Simulation summary

[ωB97M-V/C-PCM//B3LYP-D4] oxidation of the Ge–Ge bond in the germanium cluster model Ge(GeH3)2F–GeH3 by peracetic acid in aqueous solution, 3 further explicit waters, etchant at 1 mol/L, one-step oxidation (remark: this method missed its lab check): Gibbs free energy of the reactant complex relative to the separated reactants at 25 °C = 20.8 kJ/mol, G(product complex) − G(separated reactants) at 25 °C = -344.8 kJ/mol
[a collision-limit estimate on ωB97M-V//PBE0-D3(BJ) with Lindemann falloff] the gas-phase reaction Co(iPr-amd)2 → Co(CH3CH(CH3)NC(CH3)NCHCH3)(iPr-amd) + CH3, iPr-amd: N,N'-diisopropylacetamidinate (remark: not checked against measurements; spin-contaminated; a ground state's spin is unsure): upper bound on the rate constant as log10(k/s⁻¹), 300 °C, 100 Pa N2 = -10.1
[CCSD(T)//PBE0-D3(BJ)] the gas-phase reaction BBr3(OMe2) → BBr3 + Me2O: bond-breaking enthalpy at 298 K = 63.2 kJ/mol
[r²SCAN with semicore states] In-Ga-Zn oxide (amorphous, 2:1:2 metal atomic ratio), In atom (bonded to 6 O at 2.13 to 2.46 Å), defect-free, quenched sample 1 (remark: such values missed their lab check, which had only other elements; a learned potential made the glass): C_Q(¹¹⁵In) = 128 MHz
[BEEF-vdW on rescaled rev-vdW-DF2 geometries] Pt_Ti defect 1.0 Å beneath the Si-terminated (111) surface of C54-TiSi2, axes a < b < c (remark: the same calculation in rev-vdW-DF2 missed its lab check on pure metals; the clean surface is partly reconstructed): substitutional formation energy E_form (Pt supplied by solid platinum, Ti removed to solid titanium) = 0.28 eV, ΔE_seg (this site minus the equivalent site at 4.7 Å depth) = -1.18 eV
[r²SCAN+rVV10] wurtzite-type GaN, stress-free, uniform polarization reversal through the layered hexagonal structure (remark: this method missed its lab check; real films switch at far lower fields): ideal coercive field from the steepest point of the switching energy profile, forward = 40.7 MV/cm, backward intrinsic coercive field (maximum-slope estimate from the switching path) = 40.8 MV/cm
[r²SCAN] t-phase HfO2 (P42/nmc) with 6.25% La (cation-site basis) and 1.56% compensating O vacancies (O-site basis), clamped to the polar phase's (111) plane at +2% biaxial strain, in its own lowest orientation, one quasi-random Hf30La2O63 cell (remark: not checked against measurements; the tetragonal cell is distorted, and is tetragonal only on average): mean electronic dielectric constant = 4.64
[r²SCAN-D4//ωB97X-D3(BJ)] the gas-phase dissociative electron attachment e⁻ + AsCl2(NCO) → AsCl2⁻ + NCO (remark: not checked against measurements; a ground state's spin is unsure): thermodynamic energy threshold E_thr at 0 K = 1.53 eV
[rev-vdW-DF2] decomposition of adsorbed RhCl(CO)2 to adsorbed RhCl(CO) and adsorbed CO on the Rh(111) surface: r(Rh···C) of the scissile bond in the transition structure = 2.51 Å, magnitude of the imaginary frequency at the transition state in the rigid-slab approximation = 258 cm^-1, Bader charge on the adsorbate in the transition state (net) = -0.56 e, ZPE(TS) − ZPE(reactant state) = -0.02 eV
[r²SCAN-D4/SMD//B3LYP-D4] neutral aqueous hydrolysis of SiF3-H at the Si–H bond, 3 further explicit waters, in pure water, associative path (remark: this method missed its lab check; no saddle was found, so a constrained structure stands in for it; in ωB97M-V/SMD it lies below a neighboring minimum, so is no barrier from that side): Gibbs free energy change at 25 °C from the separated reactants to transition state 1 (Si-O bond-forming step) = 21.3 kJ/mol
[harmonic transition-state theory on RPBE//rev-vdW-DF2] cyclo[CH(SiI)CHCHCHCH]* → C5H5* + SiI* on the Si-terminated IrSi(011) surface (b < a < c) (remark: no saddle, as the path falls straight to the products; further bonds break past the saddle): log10(k_f/s⁻¹) at 200 °C = 12.1, log10(k_f/s⁻¹) at 300 °C = 12.4, log10(k_f/s⁻¹) at 400 °C = 12.6
[PBEsol + non-self-consistent spin-orbit coupling on rescaled r²SCAN geometries] Au (Fm-3m) (remark: not checked against measurements): area-normalised bulk conductance in the ballistic limit ([001] direction, 300 K) = 0.883 ×10¹⁵ S/m²
[rev-vdW-DF2] CHCHCHCHCCHC adsorbed on Ru(10-11): sum of net atomic Bader charges over the adsorbate = -1.28 e, work function change upon adsorption at one adsorbate per 0.93 nm² = -0.77 eV, highest unscaled harmonic adsorbate frequency ω_max = 3042 cm^-1
[LC-ωPBE] •Si≡C_3 centre near the polar-face 4H-SiC/SiO2 interface, 0.8 Å into the 4H-SiC from interface 1, the Si face, (0001), of 4H-SiC against SiO2, total charge 0, reaction: Si• + H2O → Si-OH + H (remark: one path at one site in one model; the released atom ends up bonded, not free; not checked against measurements): E_a (forward) = 1.33 eV, E_a,rev = 2.97 eV, energy of reaction (final minus initial state) = -1.64 eV
[r²SCAN+rVV10//rev-vdW-DF2] Al(CH3CH(CH2)CH3)2(acac) adsorbed on Al-terminated RuAl(100), acac: acetylacetonate (remark: the same calculation in rev-vdW-DF2 missed its lab check): adsorption energy E_ads (negative = bound) = -2.91 eV, energy of formation from Al(s), CH4(g), H2O(g) and H2(g) = 6.85 eV
[PBEsol ΔSCF on r²SCAN+rVV10 geometries] Cu(111) (clean surface), surface Cu atom (bonded to 9 Cu, and to O of the adsorbate; 0.1 Å above the adsorbate-free surface's top heavy atom) beside intact adsorbed HCOOH, coverage 1.14 per nm²: Cu 2p3/2 binding energy (referenced to the Fermi level, calibrated to one measured line) = 932.46 eV, copper 2p3/2 core-electron binding energy shift (ΔCEBE) from the same level in the substrate = -0.35 eV